DFT results

## Ga$_3$NAs$_2$ in Pmm2, neutral N monovacancy, 24 atoms per supercell, pure elements as reference
PET-OMat-S (machine-learned potential) results
defect formation energy: 1.28 eV

## SnSiGe2 in Pmm2, neutral Sn-on-Si antisite (site 3 of 3), 32-atom cell, from the pure elements
optPBE-vdW results
remark: doubtful: it includes the strain energy of another functional's geometry
defect formation energy: 0.12 eV

## In$_5$AsSb$_4$ in C2/m, neutral In-on-Sb antisite (site 1 of 2), 30 atoms per supercell, pure elements as reference
r2SCAN results
remark: doubtful: it includes the strain energy of another functional's geometry
defect formation energy: 0.00 eV

## HgZnSTe in I212121, neutral Zn vacancy, 32-atom cell, from the pure elements
r2SCAN+SOC results
remark: doubtful: it includes the strain energy of another functional's geometry
defect formation energy: 2.32 eV